Calculated properties

## wurtzite AlN (space group P6_3mc, #186), Ta dopant on an Al site, charge state +2, free-carrier scattering neglected, defect concentration 1 × 10²⁰ cm⁻³, directionally averaged
HSE06 (partly with r²SCAN force constants) + T-matrix and Boltzmann transport results
remark: the same calculation in r2SCAN missed its lab check on dopants that give free carriers
lattice thermal conductivity κL at 300 K in the mass-only approximation for defect scattering: 122 W/(m K)

## wurtzite GaN with Gd on 33.3% of the cation sites, (0001) film at +3% biaxial strain, one quasi-random Ga32Gd16N48 cell, single domain
PBEsol results
remark: not checked against measurements
e33: 2.12 C m⁻²
e31: -0.46 C m⁻²
e15: -0.16 C m⁻²
effective e31 of a clamped film: -1.54 C m⁻²

## H-terminated Si(100)-(2×1) (initially one H per dimer atom) with 1.7 H atoms per nm² replaced by Cl, recoil ejection of Cl from the surface, PKA: outermost Cl with 1 Cl–Si bond to the surface, E_PKA = 5.013 eV, direction: outward normal, cell: 1.18 nm², temperature: 0 K, one trajectory
r²SCAN molecular dynamics results
change in potential energy ΔU at t = 10.18 fs: 0.89 eV
change in potential energy ΔU at t = 22.52 fs: 2.06 eV
change in potential energy ΔU at t = 35.72 fs: 2.95 eV
change in potential energy ΔU at t = 55.52 fs: 3.76 eV
change in potential energy ΔU at t = 77.52 fs: 4.05 eV

## otherwise clean Si(001)-(2×1) with all first-layer atoms being Ge, reaction GaCH3* → Ga* + CH3* (decomposition of an adsorbed fragment; the group's CH3 moves to a surface Ge atom that is two bonds from its site) bridging the two atoms of one dimer (Ge and Ge), periodic surface cell, 2.36 nm²
HSE06-D3(BJ)//r²SCAN+rVV10 results
remark: r2SCAN+rVV10 missed its lab check on barriers; the surface rearranged as it relaxed
activation energy from the start of the reaction path: 1.02 eV
reverse activation energy: 1.70 eV

## clean (110) facet of W, reaction Hf(NMe2)4 → Hf(NMe2)3* + NMe2* (Hf(NMe2)4 = tetrakis(dimethylamido)hafnium) at a full inhibitor layer of ethanol (bound by EtOH → C2H5O* + ½ H2; 6.7 per nm²), supercell area 1.48 nm², p_gas = 10 Pa
transition-state theory on rev-vdW-DF2//r²SCAN+rVV10 results
remark: not checked against measurements; a higher saddle may lie on the way; a product has no bond to the surface, and might desorb; the inhibitors move aside, over an unknown barrier; the product can fall back, so it assumes a further step that takes 1 s; with estimated vibrations
log₁₀ of the net reaction rate per surface site (s⁻¹) at 150 °C, side reactions ignored: -48.6
log₁₀ of the net reaction rate per surface site (s⁻¹) at 250 °C, side reactions ignored: -41.2
log₁₀ of the net reaction rate per surface site (s⁻¹) at 350 °C, side reactions ignored: -37.6

## gas-phase dissociative electron attachment e⁻ + AlMe2(OMe) → AlMe2 + OCH3⁻
PBE0-D3(BJ)//ωB97X-D3(BJ) results
remark: not checked against measurements
thermodynamic threshold (T = 0 K): 3.33 eV

## gaseous ScI, name: scandium monoiodide
r²SCAN-D4//ωB97X-D3(BJ) results
remark: not checked against measurements; a ground state's spin is unsure; probably a little low, as the bonds to iodine come out too short
EA_v: 1.02 eV

## Mo(CO)2(NH3)(g) dissociating to Mo(CO)2(g) and NH3(g)
CCSD(T)//ωB97X-D3(BJ) results
remark: not checked against measurements; some of this molecule's thresholds have a large triples correction; a ground state's spin is unsure
D_0: 1.38 eV

## second intermediate in the aqueous cleavage of the Si-O bond of Si(OH)3-OSiH3 (a cluster model of SiO2) by water, 3 further explicit waters, in pure water, associative path; at this point: adduct
B3LYP-D4/C-PCM results
Si–O_LG distance (LG: leaving group): 1.758 Å

## InGaZnO4 (amorphous), Ga atom (neighbours O at 1.84, 1.84 and 1.94 Å; H at 1.54 Å; nearest metal Ga at 3.04 Å; 1.54 Å from the defect) at an O vacancy holding two H (charge 0; as two H on metals; the missing O was bonded to 2 In and 1 Ga; nearest metals In at 2.0 Å, Ga at 2.0 Å, In at 2.9 Å, Ga at 3.6 Å and Ga at 3.9 Å)
r2SCAN results
remark: such values missed their lab check; a learned potential made the glass; includes a lasting rearrangement of the glass
C_Q (e²qQ/h) of ⁷¹Ga: -25.9 MHz
η (EFG): 0.53

## gaseous CF2I, name: difluoroiodomethyl radical
binary-encounter-Bethe (BEB) theory on Hartree-Fock orbitals with an ωB97M-V threshold results
remark: not checked against measurements
Maxwellian-averaged ionization rate coefficient at an electron temperature of 2 eV: 2.6e-16 m³/s
Maxwellian-averaged ionization rate coefficient at an electron temperature of 3 eV: 2e-15 m³/s
Maxwellian-averaged ionization rate coefficient at an electron temperature of 5 eV: 1.2e-14 m³/s
Maxwellian-averaged ionization rate coefficient at an electron temperature of 10 eV: 5.6e-14 m³/s

## hydroxylated (-111) surface of monoclinic ZrO2 with 4.5 bridging OH groups per nm², Zr atom (in C6H18N3Zr; bonded to 3 N, and to 2 O of the surface) of the adsorbed product of the step O-H* + Zr(NMe2)4 → O-Zr(NMe2)3* + HNMe2, coverage 0.75 × 10¹⁴ cm⁻²
PBEsol ΔSCF on r²SCAN+rVV10 geometries results
remark: its lab check passed, but had no case like this; its calibration, in a metal, may not carry over; the product may have lower forms; less sure for a transition metal in a compound
Zr 3d5/2 XPS binding energy referred to the vacuum level of the surface before adsorption and calibrated to a single measured peak: 184.99 eV

## an isolated pair of neutral Ir and Pb atoms, lowest electronic state found, head-on collision, by centre-of-mass energy
scalar-relativistic LDA results
remark: not checked against measurements; lacks spin-orbit coupling, which matters here
distance of closest approach at 1 eV: 1.906 Å
distance of closest approach at 3 eV: 1.856 Å
distance of closest approach at 10 eV: 1.730 Å
distance of closest approach at 30 eV: 1.545 Å
distance of closest approach at 100 eV: 1.292 Å

## Ru(0001)-(2×2) with 0.25 ML of O in hcp sites, surface Ru atom (bonded to 9 Ru, and to Cl of the adsorbate; 1.2 Å below the adsorbate-free surface's top heavy atom; one of 3 alike) beside reacted WOCl4 (split into Cl3OW (on O and Ru) and Cl (on Ru)), coverage 0.99 × 10¹⁴ cm⁻²
r²SCAN ΔSCF on r²SCAN+rVV10 geometries results
remark: its lab check passed, but had no case like this; other products may be lower
EB(Ru 3d5/2) (EF = 0, calibrated to one experimental line): 279.65 eV
ΔBE(Ru 3d5/2) vs. the substrate peak: -0.34 eV
Ru 3d5/2 initial-state shift vs. the substrate line: -0.32 eV
relaxation contribution to the Ru 3d5/2 chemical shift with respect to the substrate peak: -0.02 eV

## CH3N(CH3)CH2C(CH3)O_ads on copper (111)
rev-vdW-DF2 results
r_max(C–C), adsorbate-internal bonds: 1.51 Å
intramolecular C–O bond length of the adsorbed species: 1.23 Å
length of the longest C-N bond within the adsorbed species: 1.48 Å

## zinc-blende GaSb (space group F-43m, #216), Ta at an interstitial site
DD-RSH-CAM results
remark: an unsure finite-size correction; a lower state may be missing; spin-orbit coupling matters here, and is left out; less sure for a partly filled d or f shell; a charge may not be stable; this method missed its lab check
(+1/0) defect level above the top of the valence band: 0.76 eV
(+1/0) defect level below the bottom of the conduction band: 0.26 eV
(0/-1) defect level above the top of the valence band: 0.96 eV
(0/-1) defect level below the bottom of the conduction band: 0.05 eV

## rock-salt phase of MgO, (001)-oriented film under +2% biaxial strain, space group I4/mmm, pseudocubic setting with a ≤ b
PBEsol results
remark: the same calculation in r2SCAN+rVV10 missed its lab check; r2SCAN+rVV10 missed a lab check of how strain shifts anatase's soft mode
wavenumber of the soft transverse optical phonon polarised along a: 328 1/cm
soft-mode frequency along the b axis: 328 1/cm
c-axis soft-mode frequency: 436 1/cm
soft-mode fraction of the ionic dielectric constant along a: 1
Δε_soft/ε_ion along b: 1
fractional soft-mode contribution to ε_ion along c: 1

## amorphous SiO2 film surface with an areal OH density of 4.1/nm², reaction [C5H9O2]* + HfCp(NMe2)3 → NMe2* + [C5H9O2]Hf(C5H5)(NMe2)2 (HfCp(NMe2)3 = (cyclopentadienyl)tris(dimethylamido)hafnium) at a full inhibitor layer of pivalic acid (bound by tBuCOOH + OH* → C5H9O2* + H2O; 2.8 per nm²), simulation cell cross-section 1.45 nm²
ωB97M-V//r²SCAN+rVV10 results
remark: not checked against measurements; a spectator ligand has slipped on or left its metal; one patch of a glass that a learned potential made; the slab has a lower form
apparent barrier (transition state vs. separated reactants): 1.26 eV
activation barrier from the adsorbed state: 2.33 eV

## electron-attachment-induced fragmentation of vapor-phase SiF2(OH)2 into SiF(OH)2⁻ and neutral F
CCSD(T)//ωB97X-D3(BJ) results
remark: not checked against measurements
thermodynamic threshold (T = 0 K): 5.45 eV

## loss of one H atom from adsorbed CHNH to the Mo(110) surface, leaving HCN* and H*
rev-vdW-DF2 results
remark: not checked against measurements
reaction energy with each species adsorbed separately: -0.67 eV

## formation of the AsO(OH)⁺/OH⁻ ion pair in electron collisions with free AsO(OH)2 molecules
B2GP-PLYP-D3(BJ)//ωB97X-D3(BJ) results
remark: not checked against measurements
thermodynamic threshold (T = 0 K): 10.30 eV

## restructured surface of fluorine-containing amorphous HfO2 following uptake of 3.3 HF per nm², 1.20 nm^2 surface supercell
r²SCAN+rVV10 results
remark: a rebuilt layer, which a real surface needn't reach; one patch of a glass that a learned potential made
valence-band maximum (VBM) of the upper half-slab on the absolute vacuum scale: -7.94 eV
lowest unoccupied eigenvalue of the upper half of the slab, aligned to the vacuum level: -2.84 eV

## bare Pt(111), reaction EtOH → C2H5O* + H* (by C-H scission; EtOH = ethanol), 1.07 nm² cell
r²SCAN+rVV10 results
remark: its electronic state is in doubt
Bader net atomic charge of the reacting C at the saddle point: 0.60 e
Bader net atomic charge of the reacting H at the saddle point: 0.03 e

## SiBr2Cl on the Si-terminated C49-TiSi2(021) surface (a < c < b)
r²SCAN+rVV10//rev-vdW-DF2 results
remark: the same calculation in rev-vdW-DF2 missed its lab check; some starts fell apart, so it may be short-lived
formation energy ΔEf with respect to gaseous HCl, SiH4, HBr and H2: -3.38 eV

## pseudomorphic cobalt on rhodium (110)
r²SCAN+rVV10 results
remark: this method missed its lab check on wetting; the slab's magnetism may be an artefact; the reference is hcp Co, though this method puts fcc lower
wetting energy per atom for monolayer 1 (relative to unstrained bulk metal, negative if wetting is favorable): -0.16 eV
film growth energy per atom for monolayer 2, referenced to the relaxed bulk metal: 0.28 eV
γ(1 ML/substrate) − γ(bare substrate), with μ_metal = E_bulk: -0.25 J m⁻²

## H–Rh pair (neutral atoms, isolated), lowest-energy electronic solution found, vs. two non-interacting atoms
scalar-relativistic ωB97M-V results
remark: not checked against measurements
interatomic potential at 0.05 Å: 8504.1 eV
interatomic potential at 0.07 Å: 5315.7 eV
interatomic potential at 0.1 Å: 3100.2 eV
interatomic potential at 0.125 Å: 2143.9 eV
interatomic potential at 0.15 Å: 1554.3 eV
interatomic potential at 0.2 Å: 910.2 eV

## C_Si at the CoSi2(111) (Si-terminated)/TaN(0001) (WC-type, Ta-terminated) coincidence interface, one solute per 0.86 nm² of interface, lattice-matched at 7:12 surface cells with a 10.9° twist, mismatch strain of -2.2% and -2.2% taken up by TaN
PBEsol results
remark: the same calculation in r2SCAN missed its lab check; an idealized interface, with no sites tried inside the TaN; the conductor would break within itself first
change in ideal work of separation per segregant atom, Rice-Wang thermodynamic model, segregant on the TaN fracture surface (negative if embrittling): 0.88 eV

## gaseous MoHF2, name: difluorohydridomolybdenum
ωB97M-V without VV10//ωB97X-D3(BJ) results
remark: not checked against measurements
electronic contribution to the mean static polarizability: 6.11 Å3

## amorphous indium gallium zinc oxide with an atomic ratio of In:Ga:Zn = 1:3:6, Zn atom (bonded to 3 O; to 4 O without the defect; 2.38 Å from the defect) at an O vacancy holding one H (charge +1; as H on metal; the missing O was bonded to 1 Ga and 3 Zn; nearest metals Ga at 1.7 Å, Zn at 2.1 Å, Zn at 2.4 Å, Zn at 2.8 Å and Zn at 3.3 Å)
r2SCAN results
remark: not checked against measurements; a learned potential made the glass; without the cell's charged background, about 0.2 eV higher per unit of positive charge; with the core hole its sign may differ
Zn 1s BE shift (initial state only) vs. mean Zn BE of the defect-free film: 0.67 eV
Zn 1s binding energy shift without final-state effects, relative to the same atom in the absence of the defect: 0.89 eV

## monoclinic (P21/c) HfO2 with Al on 6.25% of the cation sites and V on 6.25% of the cation sites, stress-free, one quasi-random Hf28Al2V2O64 cell
r²SCAN+rVV10 results
remark: not checked against measurements
shortest edge length of the pseudo-cubic unit cell: 5.065 Å
intermediate-length cell edge in the pseudocubic setting: 5.099 Å
longest pseudocubic axis: 5.297 Å

## 4H-SiC(0001), with one H on each top Si atom, band of the Si-H stretch of SiH bonded to three C (12 modes per cell), 1.0 nm² cell
rev-vdW-DF2 results
bond length averaged over the stretching bonds: 1.502 Å

## Mo2 N1 (space group I4_1/amd, #141), Ni diffusion by exchange with a vacancy, replacing molybdenum, with a molybdenum-site vacancy as its partner
r2SCAN results
remark: this method missed its lab check; the host's order may not be its lowest; the perfect host can distort, which makes this less sure; may not be converged with the cell's size; a lower path may be missing
activation energy of diffusion at a fixed vacancy concentration: 2.81 eV